DFT results

Within r2SCAN+rVV10, a Si atom (in C3H9Si; bonded to 3 C, and to 3 Ru of the surface) of the adsorbed product of the step SiMe3(NMe2) → SiMe3* + NMe2* on uncovered (0001) face of ruthenium (adsorbed at a surface density of 0.99 × 10¹⁴ per cm²) (remark: the product may have lower forms) is found to have a shortest Si-C bond distance of 1.89 Å, a largest bonded Si–C distance of 1.93 Å, a d_min(Si_ads–Ru_surf) of 2.43 Å, a max. Si-Ru bond length (adsorbate-substrate) of 2.66 Å and a height z (z = 0 at the top heavy atom of the adsorbate-free surface) of 2.1 Å.